Simulation summary

Calculations on In2Al5GaO12 (P1) with MACE-MPA-0+D3(BJ) (machine-learned potential) yield a transverse wave speed cT in a polycrystalline solid of 3.940 km s⁻¹ and a Debye temperature from elastic wave velocities of 591.9 K.
Calculations on an InBP2(11-20) slab (R3m, rhombohedral) (7.4 Å film) with PBEsol (remark: doubtful: it includes the strain energy of another functional's geometry) yield a specific surface energy of 0.3 J m⁻².